Relaxed structures from a DFT study of SiMe3(NMe2) adsorbed on bare IrO2(110)

They can include metastable forms and reference structures, such as a clean host or a free molecule. Learned potentials proposed many of the starting structures, and made any amorphous part.

A slab (C5H15Ir36NO72Si), relaxed in vdW-DF2 with the first 36 atoms held:
130
Lattice="11.7722 0 0 -4.5189 10.8703 0 0 0 30.993" pbc="T T F"
O 0 0 5.166
O 9.057 1.812 5.166
O 6.342 3.623 5.166
O 3.626 5.435 5.166
O 0.911 7.247 5.166
O -1.804 9.058 5.166
O 2.477 0.772 6.416
Ir 4.528 0.906 6.416
Ir 10.415 0.906 6.416
O 6.58 1.039 6.416
O -0.238 2.584 6.416
Ir 1.813 2.718 6.416
Ir 7.7 2.718 6.416
O 3.865 2.851 6.416
O 8.82 4.396 6.416
Ir -0.902 4.529 6.416
Ir 4.984 4.529 6.416
O 1.15 4.662 6.416
O 6.104 6.207 6.416
Ir 2.269 6.341 6.416
Ir 8.155 6.341 6.416
O -1.566 6.474 6.416
O 3.389 8.019 6.416
Ir -0.446 8.152 6.416
Ir 5.44 8.152 6.416
O 7.491 8.287 6.416
O 0.674 9.831 6.416
Ir -3.161 9.964 6.416
Ir 2.725 9.964 6.416
O 4.776 10.098 6.416
O 0 0 7.665
O 9.057 1.812 7.665
O 6.342 3.623 7.665
O 3.626 5.435 7.665
O 0.911 7.247 7.665
O -1.804 9.058 7.665
O 4.388 0.694 8.403
O 1.708 2.556 8.416
O -1.037 4.346 8.42
O 8.019 6.137 8.423
O 5.323 7.958 8.42
O 2.617 9.805 8.417
O 6.954 1.622 9.611
O 4.259 3.42 9.611
O 1.536 5.242 9.608
O -1.185 7.055 9.611
O 7.881 8.86 9.611
O 5.162 10.677 9.609
O 2.012 0.074 9.738
Ir 3.151 1.742 9.664
Ir 9.011 1.753 9.68
Ir 0.416 3.562 9.661
Ir 6.303 3.565 9.7
Ir 3.59 5.37 9.68
Ir 9.466 5.385 9.68
Ir 0.871 7.188 9.684
Ir 6.769 7.184 9.681
Ir -1.843 9 9.684
Ir 4.041 8.998 9.661
O 0.208 9.133 9.738
Ir 1.311 10.825 9.664
Ir 7.214 10.81 9.684
O -0.705 1.886 9.755
O 8.353 3.698 9.759
O 5.639 5.509 9.76
O 2.924 7.32 9.754
O 4.503 0.867 10.906
O 1.86 2.768 10.918
O -0.848 4.597 10.912
O 5.482 8.228 10.913
O 2.754 10.026 10.919
O 8.147 6.329 10.963
O 8.974 1.668 11.706
O 6.259 3.5 11.744
O 3.527 5.303 11.705
O 0.828 7.14 11.706
O -1.879 8.946 11.71
O 7.186 10.751 11.706
Ir 1.743 2.583 12.909
Ir -0.972 4.394 12.889
Ir 5.343 8.036 12.891
Ir 2.629 9.848 12.91
O 2.4 0.653 13.035
Ir 10.347 0.765 12.987
O -0.302 2.457 13
Ir 7.668 2.565 12.982
O 8.768 4.246 12.986
Ir 4.856 4.442 12.982
O 1.069 4.528 13.049
O 5.986 6.103 12.989
Ir 2.166 6.224 12.986
Ir 8.06 6.197 13.022
O -1.645 6.34 13.021
O 3.297 7.911 13.001
Ir -0.532 8.031 12.988
O 7.398 8.161 13.023
O 0.593 9.713 13.036
Ir -3.241 9.837 12.989
Ir 4.453 0.792 13.101
O 6.505 0.918 13.082
O 3.781 2.736 13.081
O 4.683 9.971 13.051
O 9.022 1.692 14.19
O 3.529 5.356 14.189
O 0.82 7.123 14.191
O -1.905 8.906 14.2
O 7.175 10.738 14.192
O 6.339 3.621 14.336
C 4.424 0.751 15.21
N 7.911 5.96 15.264
H -1.956 4.972 15.473
H 6.293 7.366 15.488
H -0.678 10.757 15.529
H 5.451 0.673 15.576
H 3.969 1.675 15.575
H -1.898 6.747 15.597
H 7.922 8.073 15.606
Si 6.861 4.406 15.721
C 9.307 5.856 15.856
C 7.304 7.217 15.864
H 8.797 2.859 16.202
H 4.702 5.628 16.185
C 7.915 3.227 16.725
C 5.37 4.949 16.716
H 4.794 4.047 16.945
H 9.24 5.772 16.943
H 7.289 2.357 16.951
H 7.258 7.119 16.952
H 8.214 3.677 17.676
H 5.671 5.401 17.664
